Simulation summary

amorphous LaAlO3, Cl on O's site, mean over sites | HSE06 (remark: this method failed its lab check; a learned potential made the glass; only 2 of 6 sites gave a value) | Anderson effective correlation energy U for the 0 charge state -0.40 eV
a-HfO₂, Se-for-O substitution (Se_O), avg. over sites | HSE06 (remark: this method failed its lab check; a learned potential made the glass) | Anderson effective correlation energy U for the +1 charge state -1.19 eV | Anderson effective correlation energy U for the 0 charge state 3.18 eV
a-SiN₁.₃₃₃, Co interstitial (Coᵢ), avg. over sites | HSE06 (remark: this method failed its lab check in oxides; a learned potential made the glass) | Anderson effective correlation energy U for the +1 charge state 1.36 eV
a-Ga₂O₃, Au-for-Ga substitution (Au_Ga), avg. over sites | HSE06 (remark: this method failed its lab check; a learned potential made the glass; only 1 of 6 sites gave a value) | Anderson effective correlation energy U for the 0 charge state 1.73 eV
amorphous Y2O3, Si on O's site, mean over sites | HSE06 (remark: this method failed its lab check; a learned potential made the glass) | Anderson effective correlation energy U for the +1 charge state -0.41 eV | Anderson effective correlation energy U for the 0 charge state 1.00 eV | Anderson effective correlation energy U for the -1 charge state -0.40 eV
amorphous SiO2, interstitial Fe, mean over sites | HSE06 (remark: this method failed its lab check; a learned potential made the glass; HSE06 spreads holes too much in silica) | Anderson effective correlation energy U for the +1 charge state 1.51 eV
a-Nb₂O₅, N-for-O substitution (N_O), avg. over sites | HSE06 (remark: this method failed its lab check; a learned potential made the glass) | Anderson effective correlation energy U for the 0 charge state -1.28 eV
a-In₂O₃, Ag-for-In substitution (Ag_In), avg. over sites | HSE06 (remark: this method failed its lab check; a learned potential made the glass; only 2 of 6 sites gave a value) | Anderson effective correlation energy U for the 0 charge state 0.53 eV
a-Na₂Si₂O₅, Sb-for-Si substitution (Sb_Si), avg. over sites | HSE06 (remark: this method failed its lab check; a learned potential made the glass; HSE06 spreads holes too much in silica) | Anderson effective correlation energy U for the 0 charge state -0.28 eV
amorphous InGaZnO4, Ru on In's site, mean over sites | HSE06 (remark: this method failed its lab check; a learned potential made the glass) | Anderson effective correlation energy U for the +2 charge state 1.10 eV | Anderson effective correlation energy U for the +1 charge state 1.01 eV | Anderson effective correlation energy U for the 0 charge state 1.34 eV
a-La₂Si₂O₇, Ta-for-La substitution (Ta_La), avg. over sites | HSE06 (remark: this method failed its lab check; a learned potential made the glass) | Anderson effective correlation energy U for the +1 charge state 0.66 eV | Anderson effective correlation energy U for the 0 charge state 0.21 eV
amorphous Ta2O5, interstitial Fe, mean over sites | HSE06 (remark: this method failed its lab check; a learned potential made the glass; only 2 of 6 sites gave a value) | Anderson effective correlation energy U for the +3 charge state 1.27 eV
a-Al₂HfO₅, As-for-Hf substitution (As_Hf), avg. over sites | HSE06 (remark: this method failed its lab check; a learned potential made the glass) | Anderson effective correlation energy U for the 0 charge state -0.87 eV
a-GeO₂, F-for-O substitution (F_O), avg. over sites | HSE06 (remark: this method failed its lab check; a learned potential made the glass) | Anderson effective correlation energy U for the 0 charge state -0.20 eV
a-ZrO₂, Te-for-Zr substitution (Te_Zr), avg. over sites | HSE06 (remark: this method failed its lab check; a learned potential made the glass) | Anderson effective correlation energy U for the +1 charge state -1.00 eV | Anderson effective correlation energy U for the 0 charge state 2.73 eV
a-Sc₂O₃, Cl interstitial (Clᵢ), avg. over sites | HSE06 (remark: this method failed its lab check; a learned potential made the glass) | Anderson effective correlation energy U for the 0 charge state -1.03 eV
a-Si₄N₂O₅, Ni-for-Si substitution (Ni_Si), avg. over sites | HSE06 (remark: this method failed its lab check in oxides; a learned potential made the glass; HSE06 spreads holes too much in silica; only 2 of 6 sites gave a value) | Anderson effective correlation energy U for the -1 charge state 2.69 eV
amorphous La2Hf2O7, O vacancy, mean over sites | HSE06 (remark: this method failed its lab check; a learned potential made the glass) | Anderson effective correlation energy U for the +1 charge state 0.32 eV | Anderson effective correlation energy U for the 0 charge state 0.51 eV | Anderson effective correlation energy U for the -1 charge state 0.30 eV
a-Si₂N₂O, Sb-for-Si substitution (Sb_Si), avg. over sites | HSE06 (remark: this method failed its lab check in oxides; a learned potential made the glass) | Anderson effective correlation energy U for the 0 charge state 0.43 eV
a-Al₂O₃, Tl-for-Al substitution (Tl_Al), avg. over sites | HSE06 (remark: this method failed its lab check; a learned potential made the glass) | Anderson effective correlation energy U for the -1 charge state -0.83 eV